Simulation summary

Calculations on GaAsO3 [R3m, #160] with r2SCAN yield a ΔEf of -1.59 eV atom⁻¹.